DFT results

Calculations on the point defect Cu_Si in zircon-type hafnium(IV) silicate with DD-RSH-CAM yield a d_min(Cu–O), q = -2 of 1.85 Å, a distance of the Cu atom from the lattice site, charge -2 of 0.03 Å, a d_min(Cu–O), q = -3 of 1.89 Å and a distance of the Cu atom from the lattice site, charge -3 of 0.05 Å.